Calculated properties

Q: What does DFT-PBEsol give for Fe4ScAs2 (100) (No. 136) (10.4 Å film)?
A: The net magnetization is 0.8 μB per atom.

Task: estimate the mTASK result for B substituting for Si in Cu2HgSiS2Se2 (C2) (1 in 4).
Answer: computed largest energy gap near the Fermi level 0.904 eV and computed highest occupied to lowest unoccupied eigenvalue gap 0.000 eV

Q: What does DFT-HSE06 give for a neutral Ti-on-Rh antisite in TiRh2Si (I4/mmm) (32-atom cell, from the pure elements) (remark: doubtful: it includes the strain energy of another functional's geometry)?
A: The energy of formation is 1.5 eV.

Task: estimate the DFT-PBEsol result for neutral Si_P in NiSiP2 (No. 115) (32-atom cell).
Answer: average DOS within approximately ±0.4 eV of the Fermi level 0.387 states/eV per atom

Task: estimate the DFT-r2SCAN result for Sc_Zr in Al5Ni2Zr (No. 12) (1 in 4).
Answer: substitution energy E_sub 0.5 eV

Task: estimate the DFT-HSE06 result for neutral Au_Ag in AlZn2AgAu4 (No. 166) (32-atom cell, from the pure elements) (remark: doubtful: it includes the strain energy of another functional's geometry).
Answer: energy of formation 0.1 eV

Q: What does DFT-r2SCAN give for Pt_Pd in Al2Pd (No. 225) (6.25% Pt) (remark: doubtful)?
A: The average DOS within approximately ±0.4 eV of the Fermi level is 0.332 states/eV per atom.

Q: What does SCAN+rVV10 give for Al2Ir2Mn2VTa (No. 115)?
A: The average DOS within approximately ±0.4 eV of the Fermi level is 0.134 states/eV per atom.

Task: estimate the AM05 result for Mn2ZnO6 (P-31m).
Answer: average DOS within approximately ±0.4 eV of the Fermi level 0.452 states/eV per atom, spin polarization near E_F 96.42 % and largest single-site spin moment (m_max) 2.130 μB

Q: What does DFT-r2SCAN give for a neutral Zn-on-Nb antisite in Ti4Nb4Zn (I4/mmm) (27-atom cell, from the pure elements)?
A: The energy of formation is -0.1 eV.

Q: What does HSE12s give for Co2VGe (No. 139)?
A: The computed bandgap is 0.0 eV.

Task: estimate the v2-sregTM result for Pt3Ru2 (10-11) (No. 166) (4.7 Å film).
Answer: average DOS within approximately ±0.2 eV of the Fermi level 1.524 states/eV per atom